{"compound": "polar Pca2_1 HfO2(001) slab between the (110) faces of two molybdenum electrodes shorted together", "system": "10-cation-plane slab, molybdenum in the bcc structure strained in plane to fit the ferroelectric, abrupt interfaces, no domain walls, polarization taken relative to the cubic CaF2-type phase", "method": "PBEsol on r2SCAN+rVV10 geometries", "remark": "the same calculation in HSE06 missed its lab check", "conduction-band offset from the electrode Fermi level (P away from the interface) [eV]": 1.65, "electron injection barrier at the electrode to which the polarization points [eV]": 2.07, "hole barrier Φh at the interface with negative bound polarization charge [eV]": 2.74, "p-type Schottky barrier with polarisation pointing towards the interface [eV]": 2.32}
{"compound": "CH2OH on Cl/Rh(211) at an Cl precoverage of 5.6 atoms/nm²", "system": "periodic surface cell of 1.07 square nanometres", "method": "rev-vdW-DF2", "shortest C-Rh distance (adsorbate C, surface Rh) [Å]": 2.08, "shortest O-Rh distance (adsorbate O, surface Rh) [Å]": 2.20, "adsorbate C–H bond length [Å]": 1.10, "adsorbate C–O bond length [Å]": 1.44, "adsorbate O–H bond length [Å]": 1.00}